DFT results

K3DyBi2Se6 (#12) by r2SCAN+rVV10 (remark: 4f levels left out) => energy above hull (E_hull) 0.0 meV atom⁻¹, ρ 5.50 g/cc, formation energy E_f calculated with spin–orbit coupling (SOC) -1.259 eV per atom